At the r2SCAN meta-GGA level, La4YSi2B8 (space group P4/mbm) shows a calculated energy band gap of 0.00 eV. According to r2SCAN meta-GGA, FeIr3 intermetallic (space group I4/mmm) has a B_0 of 312 GPa. At the r2SCANh level, FeTi15S32 (iron titanium sulfide) (space group Cm) shows a theoretical density of 3.17 g/cm^3 and a signed distance to the hull of all other phases (positive above) of 39 meV atom⁻¹. According to DFT (PBEsol), Co2Ge (space group Pnma) has a theoretical density of 9.52 g/cm^3, a signed distance to the hull of all other phases (positive above) of 1 meV atom⁻¹ and a N(E_F) of 0.99 per eV per atom. In the lab, Co2Ge (hexagonal, P63/mmc) shows a density of 8.91 g/cm³ (theoretical).